Computed values

Fe10GaB3(111) surface [Fm-3m, cubic] was studied in r²SCAN, where its E_surf equals 2.3 J/m².
Cs2AgNbTe4(001) surface [Fddd, orthorhombic] was studied in r2SCAN+rVV10, where its E_surf equals 0.2 J/m².
The (001) surface of K3PS4 [Pnma] was studied in r²SCAN, where its E_surf equals 0.2 J/m².
The (131) surface of YCuSi2 [Cmcm] was studied in r²SCAN, where its E_surf equals 1.0 J/m².
The (123) surface of DyTcFe [Imma] was studied in r²SCAN, where its E_surf equals 1.9 J/m².
Within r2SCAN+rVV10, InAs2Te(211) surface [P4/mmm, tetragonal] (remark: perhaps lowered by a distortion) is found to have an E_surf of 0.2 J/m².
Within r²SCAN, NaAuTe(11-20) surface [P63/mmc, hexagonal] is found to have an E_surf of 0.2 J/m².
Within r2SCAN+rVV10, Ba3Zn2Ga4(0001) surface [P-6m2, hexagonal] is found to have an E_surf of 0.8 J/m².
Within r²SCAN, Ca5Ta4O15(0001) surface [P-3c1, trigonal] is found to have an E_surf of 0.9 J/m².
CuFeO3(2-1-13) surface [R-3, rhombohedral] was studied in r²SCAN, where its E_surf equals 1.1 J/m².
Within r²SCAN, the (001) surface of CaO2 [I4/mmm] is found to have an E_surf of 0.2 J/m².
Within r²SCAN, GdPt2O4(211) surface [I41/a, tetragonal] is found to have an E_surf of 1.5 J/m².
Within r²SCAN, Mg8Au6Al(10-10) surface [R-3, rhombohedral] is found to have an E_surf of 1.0 J/m².
Within r²SCAN, Pd6Cd2H(331) surface [Fm-3m, cubic] is found to have an E_surf of 1.4 J/m².
ErNiRh2B(111) surface [P4/mmm, tetragonal] (nonmagnetic calculation) was studied in r²SCAN, where its E_surf equals 2.2 J/m².
CaNiZn(11-21) surface [P-62m, hexagonal] (nonmagnetic calculation) was studied in r²SCAN, where its E_surf equals 0.9 J/m².
The (110) facet of petedunnite (CaZnSi2O6) [C2/c, monoclinic] was studied in r²SCAN, where its E_surf equals 0.9 J/m².
Within r²SCAN, HfPdCu(110) surface [I4mm, tetragonal] is found to have an E_surf of 1.7 J/m².
CaAg10Zn2(113) surface [Fmmm, orthorhombic] was studied in r²SCAN, where its E_surf equals 1.0 J/m².
Within r2SCAN+rVV10, the (110) surface of GeSiS4 [I-4] (another cut) is found to have an E_surf of 0.7 J/m².
Within r2SCAN+rVV10, Ag2In2TeSe3(20-1) surface [C2, monoclinic] is found to have an E_surf of 0.4 J/m².
Zr4FeN2(023) surface [Cmcm, orthorhombic] was studied in r²SCAN, where its E_surf equals 2.0 J/m².
Within r²SCAN, Nb2CuAl3(100) surface [P4332, cubic] is found to have an E_surf of 2.4 J/m².
The (102) surface of FeCo3Al2 [P4/mmm] was studied in r²SCAN, where its E_surf equals 2.6 J/m².
Within r²SCAN, SrTe3O8(211) surface [P42/m, tetragonal] is found to have an E_surf of 0.7 J/m².
NbMnGe(20-21) surface [P-62m, hexagonal] was studied in r²SCAN, where its E_surf equals 1.9 J/m².
Within r²SCAN, Sc6Co5(011) surface [Immm, orthorhombic] is found to have an E_surf of 1.6 J/m².
Ho5S7(31-1) surface [C2/m, monoclinic] was studied in r²SCAN, where its E_surf equals 0.7 J/m².
BaGa2As2O7(10-14) surface [R32, rhombohedral] was studied in r²SCAN, where its E_surf equals 0.7 J/m².
Within r²SCAN, Y2CuSn6(130) surface [Cmmm, orthorhombic] is found to have an E_surf of 0.8 J/m².
Nb3Mo3SnGe(10-11) surface [R3, rhombohedral] was studied in r²SCAN, where its E_surf equals 2.4 J/m².
Within r2SCAN+rVV10, the (210) surface of TmRhO3 [Pnma] is found to have an E_surf of 2.4 J/m².